Calculated properties

ZrTaNb₁₄ (space group Cmmm, #65)
functional: r²SCAN
reflectance (450 nm): 55 %
reflectance (550 nm): 52 %
reflectance (633 nm): 55 %
reflectance (650 nm): 57 %

UNI (space group P4/nmm, #129)
functional: r2SCAN+rVV10
electrons per atom (filled shells, I 5p): 5.1
band centre from the Fermi level (filled shells, I 5p): -3.66 eV

Pd₇Cu (space group Fm-3m, #225)
functional: r²SCAN
absorption of a small sphere in water (400 to 700 nm): 16 μm²/μm³
absorption of a small sphere in water (700 to 1350 nm): 3.0 μm²/μm³

Y₄Ru₃Ag (space group P4/mmm, #123)
functional: r²SCAN
reflectance (450 nm): 41 %
reflectance (550 nm): 48 %
reflectance (633 nm): 48 %
reflectance (650 nm): 49 %

Am₂O₂I (space group C2/m, #12)
functional: HSE
theoretical band gap: 0.40 eV

C₂₂H₂₄CuN₁₄O₆ (space group P-1, #2)
functional: r2SCAN+rVV10
formation energy: -0.19 eV per atom

BaPdGeSi2 (space group I4mm)
functional: r²SCAN
mean Bader charge (Ba): 1.24 e
mean Bader charge (Pd): -0.93 e
mean Bader charge (Ge): -0.47 e
mean Bader charge (Si): 0.08 e

C₇H₁₆NPSi (space group P2₁/m, #11)
functional: r2SCAN+rVV10
elastic constant (C11): 17.7 GPa
elastic constant (C12): 1.9 GPa
elastic constant (C13): 6.6 GPa
elastic constant (C22): 15.6 GPa
elastic constant (C23): 3.1 GPa
elastic constant (C33): 17.1 GPa